Calculated properties

compound  symmetry  case  functional  remark  result
InGaAlP3  Cm  neutral Ga vacancy, 36-atom cell  LDA  doubtful: the moment doesn't fit the electron count, so bands are partly filled on this k-mesh  calculated largest energy gap near the Fermi level 1.121 eV; calculated HOMO-LUMO energy gap ΔE<sub>HL</sub> 0.000 eV
3R-WS<sub>2</sub>  R3m  nanosheet, layer number N = 1  PET-MAD-S 1.6+D3(BJ) (machine-learned potential)  -  cleaving energy 0.51 J m⁻²
Fe  Fm-3m  neutral Fe<sub>i</sub>, 27-atom cell, μ<sub>i</sub> = μ<sub>i</sub>(pure element)  MACE-MPA-0 (machine-learned potential)  -  energy of formation 4.13 eV
face-centered cubic Co  -  Sn<sub>Co</sub>, sublattice concentration 1/27  PBEsol  doubtful  substitutional energy 0.37 eV